Q: What does PET-OMat-S (machine-learned potential) give for triclinic ordered Al0.5InGa0.5SSe2 (space group No. 1)?
A: The ΔHf is -0.64 eV/atom.

Task: estimate the CAM-B3LYP result for rhombohedral Ir1 Li1 S2 (space group No. 166).
Answer: calculated band gap Eg 5.05 eV

Task: estimate the r2SCAN+D3(BJ) result for Zr3TiF8 (space group R3m).
Answer: mh* (harmonic average over directions) 1.178 m_e, ω_max(Γ) of the simulation cell 491.2 cm-1 and E_mix (ref. TiF2 and ZrF2, both R3m) 14.30 meV atom⁻¹

Q: What does CAM-B3LYP give for rhombohedral ordered Rb0.5K0.5F (space group No. 166)?
A: The calculated smallest direct gap is 10.93 eV.

Task: estimate the PET-OMat-S (machine-learned potential) result for CsRbZn2Bi2 (space group P-3m1).
Answer: average volume per atom 39.8 Å^3/atom

Q: What does HSE give for cubic In5 Mg3 Ni4 (space group No. 215)?
A: The calculated band gap Eg is 0.00 eV.

Task: estimate the GGA-PBEsol result for trigonal ordered Mg0.5Cd0.5S0.5Se0.5 (space group No. 156) (under 3 GPa) (remark: without LO-TO splitting).
Answer: highest-frequency Γ mode without LO–TO splitting 341 cm-1

Task: estimate the GGA-PBEsol result for trigonal As2 Ca1 Sr2 (space group No. 164).
Answer: bulk elastic modulus 40 GPa

Q: What does GFN1-xTB (tight binding) give for tetragonal Se2 Ti1 (space group No. 136) (remark: doubtful: it relaxed to a cell whose proportions differ from the given one's by over 8%; without LO-TO splitting)?
A: The highest-frequency Γ mode without LO–TO splitting is 267 cm-1.

Task: estimate the GGA-PBEsol result for tetragonal Ag1 Ba2 N1 Pt1 (space group No. 123).
Answer: second-order elastic constant C33 261.5 GPa, second-order elastic constant C44 21.68 GPa, ħω_p (directional average) 3.861 eV, basal-plane Drude plasma energy ħω_p 3.315 eV, unscreened plasma frequency along c 4.769 eV and ρ0λ averaged over transport directions 21.34 10⁻¹⁶ Ω m²

Q: What does HSE give for cubic Cu1 Ni1 Rh1 Sn1 (space group No. 216)?
A: The ΔHf is -0.33 eV/atom.

Q: What does GGA-PBEsol give for monoclinic Mn2 W1 (space group No. 12)?
A: The net magnetic moment μ is 0.75 μB/atom.